Simulation summary

- Cu$_{2}$AlGaSe$_{2}$Te$_{2}$ in C2: SCAN (remark: doubtful: it includes the strain energy of another functional's geometry) mixing enthalpy with respect to I212121 CuAlSeTe and I212121 CuGaSeTe 4.821 meV per atom